formula & case & functional & remark & C_Q (e²qQ/h) of ⁷¹Ga [MHz] \\
\hline
amorphous InGaZnO₄ & Ga atom (bonded to 4 O at 1.83 to 1.86 Å), defect-free, quenched sample 5 & HSE06 on r2SCAN geometries & such values missed their lab check; a learned potential made the glass & -9.4 \\